* trigonal TiTa2WCo8 (space group P3m1): MACE-MPA-0 (machine-learned potential) bulk modulus 212 GPa
* trigonal Sc3C2Cl (space group P-3m1): PET-OMAD-S (machine-learned potential) bulk modulus 100 GPa